{"formula": "Cu2GeTe4", "sg": "I-42m", "xc": "r2SCAN+rVV10", "Cu–Te nearest-neighbor distance [angstrom]": 2.52, "Ge–Te nearest-neighbor distance [angstrom]": 2.62}